When HfGe2TiO8 [Cmmm] is calculated with r²SCAN, the ΘD (elastic) is 671.6 K. When triclinic BeCsF5Mg [P1, No. 1] is calculated with GGA-PBEsol, the ΘD (elastic) is 193.4 K. We ran GGA-PBEsol on monoclinic GaIn5N6 [P2/m, No. 10] and found that its ΘD (elastic) is 473.0 K. When Ag2CdSiSSe3 [Cm] is calculated with DFT-LDA, the ΘD (elastic) is 206.6 K. When rhombohedral CaMgTe2 [R-3m, No. 166] is calculated with GGA-PBEsol, the ΘD (elastic) is 258.8 K. When orthorhombic Ag5Pt [Cmmm, No. 65] is calculated with r²SCAN, the ΘD (elastic) is 226.2 K. We ran GGA-PBEsol on Sc2InAlN4 [P2/m] and found that its ΘD (elastic) is 729.1 K. We ran PET-OMat-S+D3(BJ) (machine-learned potential) on orthorhombic Mg3N2Sb2Sr3 [Fmmm, No. 69] and found that its ΘD (elastic) is 367.3 K.